Calculated properties

We ran r²SCAN+rVV10 on AlMe2Cl adsorbed on α-cristobalite SiO2(101) with 4.9 OCH3 per nm² (molecular adsorption, coverage 0.61 nm⁻²) (remark: distant slab atoms move, so it may depend on the cell's size; at best metastable, as a reacted form is lower in r2SCAN+rVV10) and found that its deformation energy of the surface is 0.33 eV, its deformation energy of the adsorbate is 0.38 eV, its interaction energy of the deformed adsorbate and surface is -1.95 eV and its nonlocal dispersion term of the adsorption energy is -0.38 eV. We ran r²SCAN+rVV10 on H₂O₂ bound to hydroxylated α-Al₂O₃(0001), areal density of bridging OH 15.3/nm² (molecular adsorption, coverage 0.73 nm⁻²) and found that its deformation energy of the surface is 0.07 eV, its deformation energy of the adsorbate is 0.06 eV, its interaction energy of the deformed adsorbate and surface is -0.94 eV, its nonlocal dispersion term of the adsorption energy is -0.13 eV, its zero-point energy change on adsorption is 0.05 eV and its highest harmonic wavenumber of the adsorbate is 3756 cm-1. When (benzene)(1,3-cyclohexadiene)ruthenium adsorbed on Ru(0001), with a full layer of H in fcc hollows (molecular adsorption, coverage 0.99 nm⁻²) is calculated with r²SCAN+rVV10, the deformation energy of the surface is 0.00 eV, the deformation energy of the adsorbate is 0.02 eV, the interaction energy of the deformed adsorbate and surface is -0.76 eV and the nonlocal dispersion term of the adsorption energy is -0.56 eV. We ran r²SCAN+rVV10 on HCOOH adsorbed on hydroxylated m-HfO₂(-111), 2.3 terminal + 2.3 bridging OH nm⁻² (molecular adsorption, coverage 0.76 nm⁻²) (remark: at best metastable, as a reacted form is lower in r2SCAN+rVV10) and found that its deformation energy of the surface is 0.31 eV, its deformation energy of the adsorbate is 0.20 eV, its interaction energy of the deformed adsorbate and surface is -1.99 eV, its nonlocal dispersion term of the adsorption energy is -0.25 eV, its zero-point energy change on adsorption is 0.05 eV and its highest harmonic wavenumber of the adsorbate is 3093 cm-1. When SiMe3Cl adsorbed on Si(100)-(2×1), with one Cl on each dimer atom (coverage 0.85 per nm², intact) is calculated with r²SCAN+rVV10, the deformation energy of the surface is 0.00 eV, the deformation energy of the adsorbate is 0.00 eV, the interaction energy of the deformed adsorbate and surface is -0.30 eV and the nonlocal dispersion term of the adsorption energy is -0.22 eV. We ran r²SCAN+rVV10 on B2H6 adsorbed on Mo(110), with half a layer of O in threefold hollows (2×1) (coverage 0.89 per nm², intact) (remark: at best metastable, as a reacted form is lower in r2SCAN+rVV10) and found that its deformation energy of the surface is 0.05 eV, its deformation energy of the adsorbate is 0.04 eV, its interaction energy of the deformed adsorbate and surface is -0.55 eV and its nonlocal dispersion term of the adsorption energy is -0.27 eV. When CO₂ on beta-Si₃N₄ (0001) having 6.0 OH/nm² plus 6.0 NH/nm² (molecular adsorption, coverage 0.67 nm⁻²) is calculated with r²SCAN+rVV10 (remark: the surface is metastable, as it has a lower form), the deformation energy of the surface is 0.02 eV, the deformation energy of the adsorbate is 0.00 eV, the interaction energy of the deformed adsorbate and surface is -0.33 eV, the nonlocal dispersion term of the adsorption energy is -0.13 eV, the zero-point energy change on adsorption is 0.02 eV and the highest harmonic wavenumber of the adsorbate is 2412 cm-1. We ran r²SCAN+rVV10 on atomic Cl adsorbed on Si0.5Ge0.5(100)-(2×1), with one H on each dimer atom (coverage 0.82 per nm²) (remark: one random arrangement of the alloy; a bond of the surface opens) and found that its deformation energy of the surface is 1.47 eV, its interaction energy of the deformed adsorbate and surface is -3.72 eV, its nonlocal dispersion term of the adsorption energy is -0.12 eV, its zero-point energy change on adsorption is 0.03 eV and its highest harmonic wavenumber of the adsorbate is 367 cm-1.